First-principles data

| Compound | Case | Method | Remark | Fermi level position above the Al0.25Ga0.75N VBM where the stable charge state changes between 0 and -1 [eV] |
|---|---|---|---|---|
| Ga_Al substitutional defect near the Al2O3/Al0.25Ga0.75N(0001) interface | 4.8 Å into the amorphous Al2O3 from interface 1, the Ga face, (0001), of Al0.25Ga0.75N against Al2O3, at a site bonded to 4 O | HISS | one site in one model; one charge is only metastable; the glass itself may hold the carrier; the same calculation in HSE06 missed its lab check | 4.74 |
| Al on Si's site near the interface of SiO2 on the polar faces of Al0.25Ga0.75N | 1.3 Å into the amorphous SiO2 from interface 2, the N face, (000-1), of Al0.25Ga0.75N against SiO2, at a site bonded to 1 N + 3 O | r2SCAN meta-GGA | one site in one model; the same calculation in HSE06 missed its lab check | 0.36 |